We ran r²SCAN+rVV10 on the reaction Ga(C2H5)2* → GaH(C2H5)* + C2H4(g) (β-hydride elimination; the group's β H atom goes to the Ga atom that bore the alkyl) at the two atoms of one dimer (Si-Ga(C2H5)2 and Si-H) on otherwise saturated H/Si(001)-(2×1) surface (in-plane supercell area of 2.36 nm²) (remark: not checked against measurements; the products lie above the transition state; the saddle covers only part of the step) and found that its activation barrier (from the start of the path) is 1.33 eV and its overall kinetic barrier (largest E_later − E_earlier over all pairs of states, counting desorption) is 1.53 eV.

When the reaction C5H9O2* + H* → tBuCOOH at a full inhibitor layer of pivalic acid (bound by tBuCOOH + OH* → C5H9O2* + H2O; 3.6 per nm²) on amorphous Al2O3 with 7.2 OH/nm² (A = 1.11 nm² per cell) is calculated with ωB97M-V//r²SCAN+rVV10 (remark: r2SCAN+rVV10 missed its lab check on layers' densities and losses; one patch of a glass that a learned potential made; the slab has a lower form), the Ea is 1.03 eV, the reaction energy with products adsorbed is 0.51 eV, the ΔE_rxn to the separated products is 1.71 eV and the energy cost of desorbing the volatile by-product is 1.20 eV.

When the reaction Ge2H6 → GeH2(GeH3)* + H* (opening one of the surface's Si-Ge bonds) on Si0.5Ge0.5(100)-(2×1), with one H on each dimer atom (1.22 nm² cell) is calculated with r²SCAN+rVV10 (remark: this method missed its lab check on barriers; one random arrangement of the alloy), the ETS − EIS, with the adsorbed state as initial state (IS) is 2.02 eV and the transition-state level, with the zero of energy at the separated reactants is 1.66 eV.

We ran r²SCAN+rVV10 on the etch step (*O)3SiF + HCl(g) → (*O)2SiClF + *OH (HCl breaking the Si-O back bond) on amorphous SiO2 with an OH coverage of 4.1 nm⁻² (initial bond lengths at one Si site: Si–F 1.59 Å, Si–O 1.60, 1.63, 1.63 Å, cell area 1.45 nm²) (remark: this method missed its lab check on barriers; one patch of a glass that a learned potential made; one site of one small amorphous model; the reference surface relaxed to a lower form; the surface is metastable, as it has a lower form) and found that its forward activation barrier starting from the adsorbed reactant is 1.41 eV, its relative energy of the transition state, with the separated reactants as zero is 0.96 eV and its Ea,rev is 1.52 eV.

When the reaction O-H* + HfCl4 → O-HfCl3* + HCl (first ligand exchange) on β-Si3N4(0001) substrate with reactive-site densities of 6.0 OH/nm² and 6.0 NH/nm² (A = 1.50 nm² per surface cell) is calculated with HSE06-D3(BJ)//r²SCAN+rVV10 (remark: r2SCAN+rVV10 missed its lab check on barriers; a lower path may exist), the surface reaction barrier from the adsorbed reactant, E_act is 1.17 eV, the ΔE‡ measured from the infinitely separated reactants is 0.02 eV, the activation energy of the reverse reaction starting from an intermediate is 0.59 eV and the overall kinetic barrier for reaction and desorption (largest cumulative climb between any state and a later one) is 1.32 eV.

When the reaction SiH3Me → SiH2Me* + H* (SiH3Me = methylsilane) on amorphous HfO2 with 6.7 OH/nm² (A = 1.19 nm² per cell) is calculated with rev-vdW-DF2//r²SCAN+rVV10 (remark: r2SCAN+rVV10 missed its lab check on barriers; one patch of a glass that a learned potential made), the ETS − EIS, with the adsorbed state as initial state (IS) is 0.95 eV and the transition-state level, with the zero of energy at the separated reactants is 0.46 eV.